Simulation summary

According to DFT (PBEsol), Au1 Ba4 Ga1 in P4/mmm has a single-crystal elastic constant C44 of 7.83 GPa, an isotropically averaged Drude plasma energy of 2.994 eV, an ab-plane unscreened plasma frequency of 3.398 eV, a Drude plasma frequency for light polarized along c of 1.949 eV, a directionally averaged resistivity–mean free path product of 19.44 10⁻¹⁶ Ω m² and a ρλ perpendicular to the c-axis of 15.59 10⁻¹⁶ Ω m².
At the DFT (PBEsol) level, Ca1 K1 Na1 Sn1 in F-43m shows a single-crystal elastic constant C44 of 18.54 GPa, a Poisson's ratio from the Hill-averaged bulk and shear moduli of 0.208, a polycrystalline longitudinal sound velocity of 3.786 km/s, a speed of sound (shear waves, polycrystal) of 2.299 km/s and a Debye temperature ΘD from the average sound velocity of 243.2 K.
According to MACE-MPA-0 (machine-learned potential), La1 Mg1 Rh1 Si2 in I-4m2 has a single-crystal elastic constant C44 of 70.55 GPa, a Poisson's ratio from the Hill-averaged bulk and shear moduli of 0.276, a polycrystalline longitudinal sound velocity of 5.619 km/s, a speed of sound (shear waves, polycrystal) of 3.123 km/s and a Debye temperature ΘD from the average sound velocity of 388.3 K.
At the PET-OMat-S (machine-learned potential) level, As3 Bi1 Ga1 In3 in R3m shows a single-crystal elastic constant C44 of 20.57 GPa, a Poisson's ratio from the Hill-averaged bulk and shear moduli of 0.273, a polycrystalline longitudinal sound velocity of 3.628 km/s, a speed of sound (shear waves, polycrystal) of 2.028 km/s and a Debye temperature ΘD from the average sound velocity of 214.9 K.
At the PET-OMAD-S (machine-learned potential) level, Ta3MoAl2C2 in P3m1 shows a single-crystal elastic constant C44 of 140.9 GPa, a Poisson's ratio from the Hill-averaged bulk and shear moduli of 0.237, a polycrystalline longitudinal sound velocity of 5.663 km/s, a speed of sound (shear waves, polycrystal) of 3.323 km/s and a Debye temperature ΘD from the average sound velocity of 456.4 K.
According to PET-OMat-S (machine-learned potential), Ti3RhAl3Sn2 in P-62m has a single-crystal elastic constant C44 of 56.40 GPa, a Poisson's ratio from the Hill-averaged bulk and shear moduli of 0.308, a polycrystalline longitudinal sound velocity of 5.281 km/s, a speed of sound (shear waves, polycrystal) of 2.780 km/s and a Debye temperature ΘD from the average sound velocity of 353.5 K.
At the DFT (PBEsol) level, B2 Ba1 C2 in I4/mcm shows a single-crystal elastic constant C44 of 55.88 GPa, a Poisson's ratio from the Hill-averaged bulk and shear moduli of 0.230, a polycrystalline longitudinal sound velocity of 7.125 km/s, a speed of sound (shear waves, polycrystal) of 4.220 km/s and a Debye temperature ΘD from the average sound velocity of 592.2 K.
At the PET-MAD-S 1.6 (machine-learned potential) level, Ag1 Pd1 Sr2 in R3m shows a single-crystal elastic constant C44 of 13.07 GPa, a Poisson's ratio from the Hill-averaged bulk and shear moduli of 0.319, a polycrystalline longitudinal sound velocity of 3.317 km/s, a speed of sound (shear waves, polycrystal) of 1.710 km/s and a Debye temperature ΘD from the average sound velocity of 173.6 K.